Calculated properties

A Zn atom (neighbours O at 1.89, 1.97 and 2.12 Å; H at 1.62 Å; nearest metal Zn at 2.77 Å; 1.62 Å from the defect) at interstitial H (charge -1; as H on metal; nearest metals Zn at 1.6 Å, Zn at 1.8 Å, Zn at 3.0 Å, Zn at 3.0 Å and Zn at 3.2 Å) in amorphous Ga-Zn oxide (Ga:Zn = 1:5) was studied in r²SCAN (remark: such values missed their lab check; a learned potential made the glass; usually not the lowest form at this charge), where its ⁶⁷Zn quadrupolar coupling constant C_Q equals 39.8 MHz and its EFG asymmetry parameter η equals 0.32. Within r²SCAN, interstitial Rh in amorphous TiO2 (q = +3 e, averaged over the simulation cells) (remark: not checked against measurements; a learned potential made the glass) is found to have a ΔE‡ for 10 Å migration from the lowest-energy site of 3.26 eV. Within optB86b-vdW on r2SCAN geometries, Rh diffusing by the vacancy mechanism in cubic CoSi2 (#225) (Co-site species + V_Co pair, chemical-potential range cut off by elemental precipitation or spontaneous vacancies, stability against other compounds not imposed) (remark: the same calculation in r2SCAN missed its lab check; an upper bound; diffusion in real samples may be far faster) is found to have an Ea for diffusion, equilibrium cv, Co-rich of 4.39 eV and an Ea for diffusion, equilibrium cv, Si-rich of 3.04 eV. Within r²SCAN, W at the coincidence interface of Ir(111) with TiN(001) (substituting on the most open Ir site, one solute atom per 1.02 nm², matched at 16:11 surface cells, rotated by 4.3°, TiN strained by 3.6% and 0.3%) (remark: not checked against measurements; an idealized interface, with no sites tried inside the TiN) is found to have a ΔE_seg (bulk Ir substitutional reference, negative = exothermic segregation) of 0.02 eV. Within r²SCAN, an In atom (neighbours O at 2.06 and 2.10 Å; H at 2.04 Å; nearest metal Zn at 3.03 Å; 2.04 Å from the defect) with the most spin in its sphere at an O vacancy holding one H (charge 0; as H on metal; the missing O was bonded to 1 In, 1 Ga and 1 Zn; nearest metals Ga at 1.7 Å, Zn at 1.9 Å, In at 2.5 Å, In at 3.7 Å and In at 3.9 Å) in amorphous mixed oxide of indium, gallium and zinc in the atomic proportions 2:1:1 (remark: a learned potential made the glass; it may ionize in a larger cell; this form is never the stable one in HSE06) is found to have a s-orbital spin population in the atom's PAW sphere of 0.223 electrons, an atomic p spin population (PAW sphere) of 0.087 electrons and a net spin of d character in the atom's projector augmented-wave sphere of -0.005 electrons. Within harmonic transition-state theory on rev-vdW-DF2, the CuI* dissociation step to Cu* + I* on θ-phase CuAl2(001), Al termination, 6.8 CH3 per nm² precoverage (periodic surface cell of 1.46 square nanometres) (remark: this method missed its lab check on clean surfaces' barriers; the surface itself rearranges; the layer rearranges into a higher form than its reference, and a lower one may exist; no saddle, as the path falls straight to the products) is found to have a 200 °C forward rate constant, log10(k/s⁻¹) of 10.4, a 300 °C forward rate constant, log10(k/s⁻¹) of 10.7, a 400 °C forward rate constant, log10(k/s⁻¹) of 10.8 and a log10 of the reactive sticking coefficient at 300 °C, neglecting site blocking by the layer of 0.0. Within rev-vdW-DF2//r2SCAN+rVV10, the ligand transfer F* + AlCl2(CH3) → Cl* + AlFCl(CH3), which hands Cl to a top Al atom (originally bonded to 2 O and 2 F) on fluorinated α-Al2O3(0001), with 10.2 F per nm² (1.37 nm² cell) (remark: r2SCAN+rVV10 missed its lab check on barriers; a higher saddle may lie on the way; a lower path may exist; a more strongly bound state lies off this path; the starting site has a lower form) is found to have an overall barrier including desorption (largest rise from any state to a later one) of 1.39 eV. W diffusing by the vacancy mechanism in cubic OsAl (#221) (substitutional on the Al site, paired with V_Al) was studied in PBEsol on r2SCAN geometries (remark: not checked against measurements; activation energies built on it missed their lab check), where its 3D migration barrier equals 5.45 eV and its highest saddle-point energy for solute jumps, relative to the most stable solute–vacancy pair equals 5.45 eV. A surface O atom (bonded to 2 Si, and to Hf of the adsorbate; 2.0 Å below the adsorbate-free surface's top heavy atom; one of 2 alike) beside intact adsorbed HfF4 on amorphous SiO2 with 4.1 F per nm² (coverage 0.69 per nm²) was studied in r2SCAN on r2SCAN+rVV10 geometries (remark: one small patch, and a learned potential made the glass; the surface is metastable, as it has a lower form), where its ground-state partial charge on O from Bader analysis equals -1.61 e, its Q_Bader of O (final state, incl. core-hole charge) equals -0.91 e and its peak-to-peak variation of the initial-state oxygen 1s shift among like atoms equals 0.14 eV. Si2H6* → SiH3SiH2* + H* on acac-precovered Ir(211) (1.6 acac/nm²) (1.82 nm² cell, acac: acetylacetonate) was studied in RPBE//rev-vdW-DF2 (remark: it may split as it lands; the layer has a lower arrangement that the search missed; the search may have missed a lower arrangement of the layer; the saddle is mainly another motion than the bond's breaking; a reactant or product has no intact minimum; the reactant is unbound in this method, so this means little), where its reaction barrier measured from the adsorbed reactant equals 0.18 eV. The (W_In + V_In) complex in monoclinic InGaZnO4 (#10) (Ga and Zn ordered in rows, charge -1, spin 1/2, on the In site with 6 O at a mean 2.19 Å and the In site with 6 O at a mean 2.19 Å, about C1 symmetry, nucleus: W with 6 O at 1.81 to 2.16 Å, part of the defect and with the most spin) was studied in DD-PBE0 on HSE06 geometries (remark: transition-metal guests' couplings missed their lab check; sensitive to the k-mesh; the orbital term is left out, and may be large; the isotropic part lacks core polarization), where its dipolar hyperfine constant T(¹⁸³W) (A∥ = A_iso + 2T) equals -34.9 MHz. Within HSE06, Os on Al's site in wurtzite AlN (P63mc) (net spin 2 μB at charge -1 and 3 μB at charge -2) is found to have a (-/2-) level relative to the valence band maximum of 4.54 eV and a (-/2-) level's depth below the conduction band minimum of 1.06 eV. An In atom (bonded to 6 O at 2.08 to 2.50 Å) in amorphous In-Ga-Zn oxide (In:Ga:Zn = 3:2:1) (defect-free, quenched sample 6) was studied in HSE06 on r2SCAN geometries (remark: such values missed their lab check, which had only other elements; a learned potential made the glass), where its quadrupole coupling constant C_Q of ¹¹⁵In equals 264 MHz. An ordered monolayer of the alcohol C10H5F17O (R-OH → RO* + H*, R = 1H,1H,2H,2H-perfluorodecyl, H* on a surface anion) on bare hexagonal La2O3(0001) (2.49 molecules per nm², 1 per cell) was studied in rev-vdW-DF2 (remark: includes a rearrangement of the surface), where its gauche defect count of the molecular tails equals 1 per cell, its average number of bonds anchoring the adsorbate to the surface equals 5 per molecule, its average adsorbate–substrate bond length d(O–La) equals 2.76 Å and its average adsorbate–substrate bond length d(F–La) equals 3.09 Å. As_i in cubic MgZn7Se8 (#216) (chemically ordered alloy) was studied in r²SCAN (remark: the spin is unsure; a lower state may be missing), where its unpaired-spin count for q = +1 equals 0.0, its unpaired-spin count for q = 0 equals 1, its unpaired-spin count for q = -1 equals 0.0 and its As site-projected magnetic moment inside the PAW augmentation sphere, defect charge 0 equals 0.24 μB. Within r2SCAN-D4//ωB97X-D3(BJ), the metathesis reaction MoH(O)2Cl + SiH4 → MoH2(O)2 + SiH3Cl in the gas phase (remark: not checked against measurements) is found to have a ΔH_rxn at 298 K of 72.3 kJ mol⁻¹. Within a mean-field microkinetic model on RPBE//rev-vdW-DF2 (worse than guessing on published processes), thermal ALD of TiSi2 on Si/Ti-terminated C54-TiSi2(131) (axes a < b < c) from TiCl4, then Si2H6 (doses: 10 Pa for 2 s then 100 Pa for 10 s, with 5 s purges) (remark: this model missed its lab check; some by-products' volatility is assumed; saturation is unsure, as dense layers rebuild the surface; no growth of TiSi2; that may be false, as this functional puts deposition too far uphill) is found to have a net GPC (Si, 100 °C) of 0.00 atoms/nm², a net GPC (Ti, 100 °C) of 0.00 atoms/nm², a net GPC (Si, 200 °C) of 0.00 atoms/nm², a net GPC (Ti, 200 °C) of 0.00 atoms/nm², a net GPC (Si, 300 °C) of 0.00 atoms/nm² and a net GPC (Ti, 300 °C) of 0.00 atoms/nm². the aqueous-phase reaction between SiF3(SbH2) and H2O2 forming SiF3(OSbH2) and H2O (1 M undissociated species in pure water, implicit solvent only) was studied in DLPNO-CCSD(T)/CBS//B3LYP-D4 plus ωB97M-V/SMD solvation (remark: checked against only a few measurements), where its G(products) − G(reactants) at 25 °C equals -445.4 kJ mol⁻¹. Within r²SCAN, near-interfacial interstitial C in a stack of nitrided SiO2 on the polar faces of 4H-SiC (5.5 Å into the amorphous SiO2 from interface 1, the Si face, (0001), of 4H-SiC against nitrided SiO2, bonded to 1 O + 1 Si at charge +2, bonded to 1 O + 2 Si at charge -1) (remark: one site in one model; one charge is only metastable; includes a wider rearrangement of the stack; the defect moves or rebonds away from this site; the same calculation in HSE06 missed its lab check) is found to have an Et − Ev (0/-1), 4H-SiC of 2.92 eV. Within r2SCAN+rVV10 on r2SCAN geometries, one impact of a neutral 50 eV Kr atom on pristine monoclinic HfO2(-111) (perpendicular impact, aimed 0.80 Å laterally from an O atom 1.2 Å beneath the top and 1.59 Å from a Hf atom 1.2 Å beneath the top, 0 K slab, at the instant of greatest force on the projectile) (remark: not checked against measurements; one trajectory, not a mean) is found to have a potential energy V (zero for the slab at rest with the projectile far away) of 19.19 eV. Within HSE06 on r2SCAN geometries, an H atom (of a hydroxyl; nearest O at 0.969 and 2.22 Å; its O has In at 2.15 Å (which has 6 O), In at 2.16 Å (6 O)) at interstitial H (charge +1; as a hydroxyl; nearest metals In at 2.5 Å, In at 2.6 Å, In at 2.8 Å, Ga at 2.9 Å and In at 3.0 Å) in amorphous In-Ga-O with In:Ga = 2:1 (remark: such values missed their lab check, which had only other elements; a learned potential made the glass; includes a lasting rearrangement of the glass) is found to have a nuclear quadrupole coupling constant C_Q of ²H of 0.291 MHz and an EFG asymmetry parameter η of 0.04. a shorted FeCAP made of (001)-oriented Pca21 Hf0.5Zr0.5O2 and (100)-oriented, oxygen-terminated IrO2 electrodes (8 cation planes thick, ordered alloy, rutile IrO2 strained to fit the film, abrupt single-domain model, polarization counted from cubic fluorite, with 1/2 N added for each outermost cation at its top interface, polarized toward the top interface) was studied in spin-polarized r2SCAN+rVV10 on geometries relaxed without spin (remark: not checked against measurements; the reference film became distorted at an interface; includes any change in the interface's reconstruction), where its uncorrected E_form relative to the stoichiometric interface, with the nitrogen chemical potential set by N2 at 0 K equals 1.69 eV per N added. Within rev-vdW-DF2, atomic F adsorbed on Si-terminated TaSi2(10-12) precovered with 15.7 Si per nm² (1.53 nm² cell) (remark: the layer has a lower arrangement that the search missed; the layer is metastable) is found to have a minimum bond length from adsorbed-species fluorine to surface silicon of 1.62 Å. the fragmentation SiI3CH3(a) → CH3(a) + SiI3(a) on (210)-oriented HfSi with silicon termination (axis convention b < c < a) was studied in harmonic transition-state theory on RPBE//rev-vdW-DF2 (remark: an adsorbate has partly split; it probably has a faster way to split; only an estimate, as no saddle converged), where its 200 °C forward rate constant, log10(k/s⁻¹) equals 3.1, its 300 °C forward rate constant, log10(k/s⁻¹) equals 4.9, its 400 °C forward rate constant, log10(k/s⁻¹) equals 6.2 and its 300 °C reverse rate constant per site at unit coverages, log10(k/s⁻¹) equals 7.2. H_i defect in amorphous In-Ga-Zn oxide, cation ratio In:Ga:Zn = 5:1:3 was studied in HSE06 (remark: a learned potential made the glass; not checked against measurements), where its standard deviation among sites of the lowest single-hop oxygen-to-oxygen proton hopping barrier, charge state +1 equals 0.23 eV. Within r²SCAN, an O atom (bonded to 3 In and 1 Ga; 3.41 Å from the defect) at interstitial H (charge -1; as H on metal; nearest metals Ga at 1.7 Å, In at 1.9 Å, In at 2.3 Å, Zn at 3.2 Å and Ga at 3.5 Å) in amorphous mixed oxide of indium, gallium and zinc in the atomic proportions 3:1:2 (remark: such values missed their lab check; a learned potential made the glass; usually not the lowest form at this charge; the sign means little, as η is near 1) is found to have a ¹⁷O C_Q of -2.78 MHz and an EFG asymmetry parameter η of 0.96. The 13 O atoms (those within 4 Å of the defect) at an O vacancy holding one H (charge +1; as H on metal; the missing O was bonded to 3 Ga; nearest metals Ga at 1.6 Å, Ga at 1.9 Å, Ga at 3.0 Å, Ga at 3.2 Å and Ga at 3.6 Å) in amorphous Ga-Zn-O with Ga:Zn = 5:1 was studied in r²SCAN (remark: not checked against measurements; a learned potential made the glass; includes a lasting rearrangement of the glass; without the cell's charged background, about 0.2 eV higher per unit of positive charge), where its average initial-state O 1s BE shift vs. the same atoms in the defect-free cell equals 0.15 eV. Within r2SCAN+rVV10, Si(111)-(2×2) adatom/rest-atom model + 5.9 HCl/nm² (adsorbed on the bare surface) (in-plane supercell area: 1.53 nm2) (remark: a rebuilt layer, which a real surface needn't reach; from a provisional projection) is found to have a ⟨ICOHP⟩ of Cl–Si bonds, added Cl bound to 1 Si of -7.27 eV and a mean ICOBI per Cl–Si bond, added Cl with 1 Si neighbours of 0.89. Cleavage through a sheet of Y on Ga sites in the (10-10) plane of GaN (P63mc) (wurtzite structure, 1.51 Y per nm² or 1 per 4 primitive cells of the plane, neutral cell, cut between atomic planes 1.84 Å apart, with Ga and N outermost on both sides) was studied in r²SCAN, where its rigid separation energy in the large-separation limit equals 4.547 J m-2. Rh-on-Rh(111) thermal ALD with a cyclopentadienyl(butadiene)rhodium dose ahead of each HCOOH dose (doses: 10 Pa for 2 s then 100 Pa for 10 s, with 5 s purges) was studied in a mean-field microkinetic model on RPBE//rev-vdW-DF2 (worse than guessing on published processes) (remark: this model missed its lab check; the precursor already loosens a ligand as it lands; the model has no sink for the precursor's carbon, so any that stays limits growth; no growth of Rh, with solid C favoured; that may be false, as this functional puts deposition too far uphill), where its net GPC (Rh, 400 °C) equals 0.0059 atoms/nm². Within r2SCAN on HSE06 geometries, B_N in zincblende BN (charge -1, spin 1/2, about C3v symmetry, nucleus: B with 4 B at 1.60 to 1.73 Å, part of the defect and with the most spin) is found to have a ¹¹B quadrupolar coupling constant CQ of 3.70 MHz and a N↑ − N↓ in the atom's Voronoi cell of 0.342 electrons. Within r²SCAN, an additional He atom in a-Ta2N (one simulation box, energy maximum along the lowest-barrier percolating route, surrounded by Ta at 1.82, 2.05 and 2.19 Å, before zero-point correction) (remark: not checked against measurements; a most stable site has a host atom moved to another place, and a lower one may have been missed; one hop may have a higher saddle; for H in metallic glasses such barriers are mostly above the measured ones; a learned potential made the glass) is found to have an activation barrier for diffusion of 2.81 eV.